trititanium aluminide (Ti₃Al) in I4/mmm, (100) face, 7.9 Å film by HSE06 hybrid DFT → DOS near EF (about ±0.2 eV) 0.787 states/eV per atom
Ti2NiPtGe2 in P-4m2 by HSE06 hybrid DFT → θD from the mean sound velocity 406.5 K
In₃Pd₂Sr₂ in C2/m, Sn_In (4-fold site), 1 in 12 by HISS → DOS near EF (about ±0.4 eV) 0.394 states/eV per atom
Pb₈SSe₆Te in Cmmm, Sb_Se (site 2 of 2), 1 in 12 by rev-vdW-DF2 (remark: doubtful) → net spin magnetization integrated over the cell 0.324 Bohr magnetons, highest spin magnetic moment among all atomic sites 0.053 Bohr magnetons
InMgLi₂ in Fm3̄m, Ni_Li, 1 in 16 by GGA-PBEsol → DOS near EF (about ±0.4 eV) 0.311 states/eV per atom
Al₃W₆NbTa₂ in Immm by vdW-DF2 (remark: doubtful: it includes the strain energy of another functional's geometry) → ΔHf 0.2 eV/atom
Hf4AuZnN2 in P-6m2 by PET-MAD-S 1.6 (machine-learned potential) (remark: without LO-TO splitting) → highest Γ-point phonon frequency 514 cm-1
Ta₂BSe₂ in R3̄m, free-standing 2D crystal, 3 layers by r2SCAN+D3(BJ) → DOS near EF (about ±0.2 eV) 0.305 states/eV per atom
In₂AgMnSe₄ in I4̄2m, Sb_Se, 1 in 16 by HSE12s → net spin magnetization integrated over the cell 17.89 Bohr magnetons, highest spin magnetic moment among all atomic sites 4.586 Bohr magnetons
Al₄FeLa in Pmma, Cd_Al (next to 6 Al, 2 Fe and 4 La), 1 in 16 by GGA-PBEsol → substitution energy E_sub 0.7 eV
GaIn₄ScN₆ in Cm, V_In⁰ (site 1 of 4), 36-atom cell, from the pure elements by PET-OMat-S (machine-learned potential) → formation energy 6.0 eV
MnZrGe in Pnma, (010) face, 3.7 Å film by GGA-PBEsol → E_vac − EF 4.1 eV
AgSbS in Pnma, (100) face, 12.3 Å film by HSE06 hybrid DFT → ionisation energy 5.2 eV
α-SrSiO3 in C2/c, In substituting for Sr (site 2 of 2), 1 in 6 by r2SCAN meta-GGA → net spin magnetization integrated over the cell 1 Bohr magnetons, highest spin magnetic moment among all atomic sites 0.233 Bohr magnetons
Zr6N2O in Pnnm, (001) surface, 9.7 Å film by GGA-PBEsol → E_vac − EF 3.1 eV
Sc₂MgGeO₆ in R3, Oᵢ⁰, 40-atom cell, from the pure elements by HSE06 hybrid DFT (remark: doubtful: it includes the strain energy of another functional's geometry) → formation energy 2.0 eV
Ag3VSe4 in P-43m, neutral Se-on-Ag antisite, 32-atom cell by GGA-PBEsol → net spin magnetization integrated over the cell 0.997 Bohr magnetons, highest spin magnetic moment among all atomic sites 0.249 Bohr magnetons
AuAgCo₄Zr₆ in I4/mmm by TM (remark: doubtful: the cells may be in different spin or electronic states, so their differences needn't come from the stated change) → DOS near EF (about ±0.4 eV) 1.144 states/eV per atom
pentamagnesium digallide (Mg₅Ga₂) in C2/c, (001) face, 9.1 Å film by HSE06 hybrid DFT → DOS near EF (about ±0.2 eV) 0.293 states/eV per atom
ZnCr₄V₅ in P4/mmm, (101) face, 8.6 Å film by DFT-LDA (remark: doubtful: it includes the strain energy of another functional's geometry) → surface energy γ 3.4 J m⁻²
CrNaSe₂ in R3m, As_Se (site 2 of 2), 1 in 14 by GGA-PBEsol → net spin magnetization integrated over the cell 20 Bohr magnetons, highest spin magnetic moment among all atomic sites 2.901 Bohr magnetons
Zn₂Cu₂Mg₃P₄ in P3̄m1, As_P (3-fold site), 1 in 12 by SOGGA → DOS near EF (about ±0.4 eV) 0.080 states/eV per atom
Ag3Ga2AlSe6 in I-4 by GGA-PBEsol → K0 61 GPa
Rh3Co7 in Amm2, (110) surface, 7.8 Å film by GGA-PBEsol → total magnetic moment per atom 1.5 μB/atom